First-principles data

Ba3Au2 (R-3c, #167) was studied in r2SCAN, where its average volume per atom equals 44.2 Å³/atom.